Simulation summary

Crystal & Space group & Theory & G [GPa] & Elastic modulus [GPa] \\
\hline
CdGaPS & R3m & r2SCAN & 35 & 90 \\